DFT results

[B3LYP-D4/C-PCM] reaction of SiH3-NHSiH3 (H-rich nitride or polysilazane model cluster) with HF2⁻ in water to break the Si–N bond, extra explicit waters: 3, etchant: 1 M, mechanism: associative (remark: this method missed its lab check; ωB97M-V's Si-N barriers are far below those from measured etch rates): free energy rise between the two structures that determine the ωB97M-V barrier (25 °C) = 58.0 kJ/mol
[LAK on r2SCAN geometries] am-InGaZnO4, In atom (bonded to 6 O; 3.93 Å from the defect) at an O vacancy (charge 0; the missing O was bonded to 1 In and 3 Zn; nearest metals In at 1.5 Å, Zn at 2.0 Å, Zn at 2.1 Å, Zn at 2.2 Å and Ga at 3.9 Å) (remark: such values missed their lab check, which had only other elements; a learned potential made the glass): ¹¹⁵In nuclear quadrupole coupling constant (C_Q) = -112 MHz
[TASK] vacant O site near the boundary between non-crystalline HfO2 and non-crystalline In2O3, 0.6 Å into the a-In2O3 from interface 1 (remark: one site in one model; shallow levels aren't counted; a lower structure may be missing): lowest-formation-energy charge state with the Fermi level at the valence band edge of amorphous In2O3 = 2 e, thermodynamically stable charge state for EF at the a-In2O3 CBM = 0.00 e
[HSE06] monoclinic HfO2, V_O-Mg_Hf complex, charge +1, spin 1/2, on the O site with 3 Hf at a mean 2.08 Å, about C1 symmetry, nucleus: Mg with 6 O at 2.07 to 2.18 Å, part of the defect, 2.18 Å from the atom with the most spin (remark: this charge is never the stable one; the isotropic part lacks core polarization): principal value of A(²⁵Mg) with the lowest magnitude = 1.80 MHz, ²⁵Mg HFC principal component Aii (middle in magnitude) = 2.77 MHz, largest-magnitude principal value of the ²⁵Mg hyperfine tensor = 2.83 MHz
[one-shot HSE06 on r2SCAN+rVV10 orbitals and geometries] M-phase (P21/c) Hf0.5Zr0.5O2 (-101) film with 8 layers of metal ions and vacuum on both sides, Hf and Zr ordered on alternating planes, unpassivated (remark: not checked against measurements; the k-mesh can miss a band edge): Eea relative to the bulk conduction-band edge (mean of both sides) = 1.99 eV
[LAK with a full core hole on r2SCAN geometries] amorphous In-Ga-Zn-O (In:Ga:Zn = 2:1:1), O atom (neighbours Zn at 1.93 Å (which has 4 O), Zn at 1.95 Å (4 O), In at 2.14 Å (6 O), Ga at 2.16 Å (5 O); 3.12 Å from the defect) at an O vacancy (charge 0; the missing O was bonded to 1 Ga and 2 Zn; nearest metals Ga at 1.6 Å, Zn at 1.6 Å, Zn at 2.8 Å, Zn at 3.0 Å and Zn at 3.3 Å) (remark: such values missed their lab check; a learned potential made the glass): O K-edge XANES onset shift (same atom, with defect minus without) = 0.25 eV, defect-induced shift of the same atom's O K-edge absorption centroid = 0.24 eV
[LAK on r2SCAN geometries] amorphous In-Ga-Zn-O (In:Ga:Zn = 2:2:1), In atom (bonded to 5 O; to 6 O without the defect; 3.42 Å from the defect) at interstitial H (charge -1; as a hydroxyl; nearest metals In at 2.6 Å, Ga at 2.7 Å, In at 2.8 Å, In at 2.9 Å and In at 2.9 Å) (remark: such values missed their lab check, which had only other elements; a learned potential made the glass; the structure isn't a minimum in HSE06; metals trap two of the electrons, and in HSE06 such forms are almost never as stable as charge +1; includes a lasting rearrangement of the glass): ¹¹⁵In nuclear quadrupole coupling constant (C_Q) = -265 MHz
[rev-vdW-DF2] cyclo-CH2CH2CH2CH2CHCH adsorbed on Co(0001) (remark: this method missed its lab check): adsorption energy, with more negative values meaning stronger binding = -1.08 eV, formation energy ΔEf with respect to gaseous CH4 and H2 = 4.15 eV
[r2SCAN+rVV10] otherwise H-saturated Si(001)(2×1), reaction Si2H6(g) → SiH3* + SiH3* (dissociative adsorption; SiH3 goes to the Sb atom and SiH3 to the Si atom) at the two atoms of one dimer (bare Si and bare Sb), slab model with a 2.36 nm² lateral cell (remark: this method missed its lab check on barriers; other bonds change too; the surface rearranged as it relaxed): barrier height with respect to the start of the path = 0.74 eV, transition state energy with respect to the isolated reactants = 0.48 eV, activation energy of the reverse reaction = 0.87 eV, overall kinetic barrier (largest cumulative energy climb between any state and a later one) = 0.74 eV
[ωB97M-V//ωB97X-D3(BJ)] gas-phase dissociation CoCp(C2H4)⁻ → CoCp⁻ + C2H4 (remark: not checked against measurements; a structure keeps a stray imaginary mode): reaction energy for dissociation at 0 K = 1.54 eV
[r2SCAN + Boltzmann transport with a constant mean free path] La3Ru8B6 (space group Fmmm), r2SCAN structure, axes a < b < c (remark: not checked against measurements): transverse orbital magnetoresistance Δρ/ρ at Bλ = 100 T nm (averaged over three axes) = 3.6 %, transverse orbital magnetoresistance Δρ/ρ at Bλ = 1000 T nm (averaged over three axes) = 66 %, orbital Δρ/ρ (B ∥ I, three-axis average, Bℓ = 100 T nm) = 1.4 %, orbital Δρ/ρ (B ∥ I, three-axis average, Bℓ = 1000 T nm) = 18 %
[r2SCAN+rVV10] amorphous Si3N4 with 4.3 NH2 and 4.3 NH per 100 Å² of surface, reaction N-H* + SiH2I2 → N-SiH2I* + HI, 1.16 nm² of surface per supercell (remark: its edge-sharing tetrahedra may be unusually reactive; one patch of a glass that a learned potential made; the slab has a lower form): length of the new Si-N bond in the product = 1.70 Å
[scalar-relativistic r2SCAN] isolated neutral Mn–Fe diatomic system, lowest electronic state found, positive when Fe carries the partial positive charge: electric dipole moment μ(r = 1.8 Å) = 0.29 D, electric dipole moment μ(r = 2 Å) = -0.07 D, electric dipole moment μ(r = 2.2 Å) = -0.22 D
[B3LYP-D4/C-PCM] fifth transition state in the aqueous cleavage of the Si-N bond of SiF3-NHSiH3 (a cluster model of silicon nitride) by water (helped by ethylenediamine), 3 further explicit waters, etchant at 1 mol/L, associative path; at this point: Si-N breaks: Si-N bond distance (bond to the leaving group) = 2.355 Å, imaginary frequency magnitude = 146 1/cm
[r2SCAN+rVV10] carbon-doped oxide (SiCOH) with two CH3 for every three Si (amorphous Si27C18O45H54 model), reaction Si-O + NH3 → Si-NH2 + H-O of one molecule with one Si-O bond, transition state of the attack on Si with 3 O and 1 C neighbours, at one 1.64 Å bond chosen for a low-lying TS, the departing O joined to 2 Si at 130° to the bond (remark: the glass is a bond-switching model): magnitude of the imaginary frequency with all other glass atoms fixed = 86 1/cm, interatomic distance from the attacked Si center to the leaving-group O = 2.37 Å, separation between the Si under attack and the incoming molecule's N = 1.86 Å, d(N_molecule–H_transferred) = 1.05 Å, distance of the transferred hydrogen atom from the leaving oxygen atom = 1.67 Å
[r2SCAN-D4//ωB97X-D3(BJ)] gas-phase dissociation W(NtBu)2(NMe2) → W(NtBu)(NMe2) + NtBu (remark: not checked against measurements; a ground state's spin is unsure): bond dissociation energy at 0 K = 5.73 eV
[DD-r2SCAN] beta-Ga2O3 (space group #12), W_Ga defect, Ga site with O coordination number 6 and average bond distance 2.00 Å, supercell moment 1 μB for charge +2, 2 μB for charge +1 (remark: the carrier changes its orbital on the way; such barriers missed their lab check, and real ones can be far lower): Marcus electron-capture barrier, q = +2 = 0.21 eV
[B2GP-PLYP-D3(BJ)//ωB97X-D3(BJ)] the gas-phase dissociative ionization e⁻ + TaCl3I → TaCl2I + Cl⁺ + 2 e⁻ (remark: not checked against measurements; a ground state's spin is unsure): thermochemical threshold at 0 K = 17.41 eV
[rev-vdW-DF2] Ta substituting for one Cu atom in the first layer of the Cu(111) surface: Ta z-coordinate relative to the top atoms of the clean slab (positive towards vacuum) = 0.07 Å, displacement Δr of Ta from its nominal lattice site = 0.07 Å, shortest Ta–Cu distance = 2.58 Å, q_Bader(Ta) = 0.91 e, maximum host-atom displacement = 0.06 Å
[PBE0-D3(BJ)//ωB97X-D3(BJ)] H⁻ production by DEA to gas-phase CH2FCl with CHFCl as the neutral fragment (remark: not checked against measurements): thermochemical threshold at 0 K = 3.42 eV
[r2SCAN + one-dimensional multiphonon theory with HSE06 coupling] α-Al2O3 (space group R-3c), interstitial C, net spin 1 μB at charge +1 and 0 μB at charge 0, in a metastable form at charge +1 (remark: one charge is never the lowest (negative U); depends on where the coupling is taken; such values missed their lab check badly, and real capture can be far faster): hole trapping cross-section at 300 K, direct multiphonon mechanism, trap charge 0 before capture = 7.4e-20 cm²
[ωB97X-D3(BJ)] gaseous SeOBr, name: bromooxoselenium: ZPVE = 0.094 eV
[ωB97X-D3(BJ)] gaseous hmds, name: bis(trimethylsilyl)aminyl radical: Hirshfeld spin population on each Si atom = 0.06, net Hirshfeld spin population at the N site = 0.76
[rev-vdW-DF2] OH-terminated α-cristobalite SiO2(101) with 4.9 single Si-OH groups per nm², band of the antisymmetric Mo-Cl stretch of Cl bonded to Mo (the lower in wavenumber of 2 such; one mode per cell) at the reacting site before the step O-MoCl4* + NH3 → O-MoCl3(NH2)* + HCl (earlier: MoCl5 binds at O-H and loses Cl as HCl), computational cell 1.6 nm² in area (remark: not checked against measurements; less sure, as it couples to atoms that were held): integrated IR absorption intensity per cell, polarised along the surface normal = 5.8 km/mol